Calculated properties

r2SCAN run on Au2Al2SeTe3 [C2] finished: hole eff. mass (directional harmonic avg.) = 0.193 m0
r2SCAN run on Sr5Bi2OSe [P4/mmm] finished: hole eff. mass (directional harmonic avg.) = 0.224 m0, G_H = 27.62 GPa, modulus of elasticity (Hill average) = 67.73 GPa, elastic tensor component C11 = 83.97 GPa, elastic tensor component C12 = 18.91 GPa